First-principles data

- the reaction HCHO* → CH2* + O* on Mo(110) precovered with 2.3 (EtCp) per nm², 1.75 nm² cell: harmonic transition-state theory on RPBE//rev-vdW-DF2 (remark: any barrier to entering the layer is left out) log10 of the reaction probability per collision from the gas (300 °C, if the layer doesn't block it) 0.0
- decomposition of adsorbed Al(CH$_{3}$)$_{3}$ to adsorbed Al(CH$_{3}$)$_{2}$ and adsorbed CH$_{3}$ on Ru(10$\bar{1}$5) with 5.9 preadsorbed Al atoms per nm², cell cross-section 1.35 nm^2: harmonic transition-state theory on rev-vdW-DF2 (remark: this method missed its lab check on clean surfaces' barriers; no saddle, as the path falls straight to the products; may be too fast, as any rise to the separated fragments isn't counted; further bonds break past the saddle) log10 of the reaction probability per collision from the gas (300 °C) 0.0
- the reaction TiCpCl3* → TiCpCl2* + Cl* on Si-terminated C54-TiSi2(111) precovered with 7.3 CH3 per nm², 1.36 nm² cell: harmonic transition-state theory on RPBE//rev-vdW-DF2 (remark: the barrier may be too high, as the path starts above the reactants' lowest state; the surface itself rearranges; counts from the reactant's rearranged layer; the top may be too high, as its layer is in a higher form than the reactant's; may include a further rebuilding of the surface; may be too fast, as any rise to the separated fragments isn't counted) log10 of the reaction probability per collision from the gas (300 °C, if the layer doesn't block it) -26.1
- the reaction Co(tmeda)Cl2* → Co(CH3N(CH2)CH2CH2N(CH3)CH3)Cl2* + H* on Co/Si-terminated CoSi(100) precovered with 14.1 Si per nm², 1.56 nm² cell, tmeda: tetramethylethylenediamine: harmonic transition-state theory on RPBE//rev-vdW-DF2 (remark: the surface itself rearranges; may be too fast, as any rise to the separated fragments isn't counted) log10 of the reaction probability per collision from the gas (300 °C) -16.7
- elementary step CH$_{3}$OH(ad) → CH$_{2}$OH(ad) + H(ad) on acac-modified Rh(111) (ligand density 1.9 nm⁻²), 1.57 nm² cell, acac: acetylacetonate: harmonic transition-state theory on optB88-vdW//rev-vdW-DF2 (remark: the same calculation in rev-vdW-DF2 missed its lab check on clean surfaces' barriers; the barrier may be too high, as the path starts above the reactants' lowest state; any barrier to entering the layer is left out) log10 of the reaction probability per collision from the gas (300 °C, if the layer doesn't block it) -1.7
- the reaction Ir(EtCp)(CO)2* → Ir(EtCp)(CO)* + CO* on Ir(111) precovered with 5.6 CO per nm², 1.61 nm² cell: harmonic transition-state theory on rev-vdW-DF2 (remark: this method missed its lab check on clean surfaces' barriers; any barrier to entering the layer is left out; may be too fast, as any rise to the separated fragments isn't counted) log10 of the reaction probability per collision from the gas (300 °C, if the layer doesn't block it) 0.0
- the reaction SiH3Cl* → SiH2Cl* + H* on Si-terminated tetragonal WSi2(112) precovered with 8.0 Cl per nm², 1.24 nm² cell: harmonic transition-state theory on RPBE//rev-vdW-DF2 (remark: the layer has a lower arrangement that the search missed; the surface itself rearranges; the layer rearranges into a higher form than its reference, and a lower one may exist; may include a further rebuilding of the surface) log10 of the reaction probability per collision from the gas (300 °C, if the layer doesn't block it) -24.8
- AlI$_{3}$* → AlI$_{2}$* + I* step on a NiAl(110) slab with Al/Ni termination and 2.4 acac per nm² already adsorbed, 1.64 nm² cell, acac: acetylacetonate: harmonic transition-state theory on RPBE//rev-vdW-DF2 (remark: the saddle has no imaginary mode on a rigid slab; DFT didn't follow the whole path; may be too fast, as any rise to the separated fragments isn't counted) log10 of the reaction probability per collision from the gas (300 °C, if the layer doesn't block it) -11.4
- Si$_{2}$H$_{6}$* → SiH$_{3}$SiH$_{2}$* + H* on F-precovered, Si-terminated tetragonal MoSi$_{2}$(112) (16.9 F/nm²), cell cross-section 1.24 nm^2: harmonic transition-state theory on optB88-vdW//rev-vdW-DF2 (remark: the same calculation in rev-vdW-DF2 missed its lab check on clean surfaces' barriers; the layer has a lower arrangement that the search missed; the surface itself rearranges; the layer rearranges into a higher form than its reference, and a lower one may exist; may include a further rebuilding of the surface) log10 of the reaction probability per collision from the gas (300 °C, if the layer doesn't block it) -11.3
- reaction Ni(tmeda)Cl2* → NiCl2* + tmeda* on Ni/Si-terminated NiSi(111) precovered with 2.6 N(CH3)2 per nm², 1.54 nm² cell, tmeda: tetramethylethylenediamine: harmonic transition-state theory on r2SCAN+rVV10//rev-vdW-DF2 (remark: the same calculation in rev-vdW-DF2 missed its lab check on clean surfaces' barriers; the path may rise further; any barrier to entering the layer is left out; only an estimate, as no saddle converged; may be too fast, as any rise to the separated fragments isn't counted; may be bound too weakly, as this method favours another spin) log10 of the reaction probability per collision from the gas (300 °C, if the layer doesn't block it) -1.4